{"formula": "Rb2GeF6", "sg": "P63mc", "case": "neutral F vacancy (5-fold site), 36-atom cell, from the pure elements", "xc": "SevenNet-l3i5+D3(BJ) (machine-learned potential)", "defect formation enthalpy ΔHf [eV]": 4.66}
{"formula": "MgPd₂Ga", "sg": "Fm3̄m", "case": "neutral palladium-on-magnesium antisite defect, 32-atom supercell, referenced to the pure elements", "xc": "PET-OMAD-S (machine-learned potential)", "defect formation enthalpy ΔHf [eV]": 0.77}
{"formula": "half-Heusler HfRhAs", "case": "neutral hafnium vacancy defect, 24-atom supercell, referenced to the pure elements", "xc": "DFT (r2SCAN)", "defect formation enthalpy ΔHf [eV]": 4.65}
{"formula": "TiPtSi", "sg": "P63mc", "case": "neutral Si vacancy, 36-atom cell, from the pure elements", "xc": "r2SCAN+SOC", "defect formation enthalpy ΔHf [eV]": 2.93}
{"formula": "Na2AcBiSe4", "sg": "P2/m", "case": "neutral Na-on-Bi antisite, 32-atom cell, from the pure elements", "xc": "MACE-MPA-0+D3(BJ) (machine-learned potential)", "defect formation enthalpy ΔHf [eV]": 0.19}
{"formula": "Co7Ge2Si2", "sg": "P3m1", "case": "neutral O interstitial, 33-atom cell, from the pure elements", "xc": "hybrid DFT (HSE06)", "remark": "doubtful: it includes the strain energy of another functional's geometry", "defect formation enthalpy ΔHf [eV]": -2.55}
{"formula": "K₂AgCoH₆", "sg": "P3̄m1", "case": "neutral silver-on-potassium antisite defect, 30-atom supercell, referenced to the pure elements", "xc": "AM05", "remark": "doubtful: it includes the strain energy of another functional's geometry", "defect formation enthalpy ΔHf [eV]": 1.92}
{"formula": "ScAuGa", "sg": "P6̄m2", "case": "neutral gold-on-gallium antisite defect, 36-atom supercell, referenced to the pure elements", "xc": "DFT (PBEsol)", "remark": "doubtful", "defect formation enthalpy ΔHf [eV]": 0.32}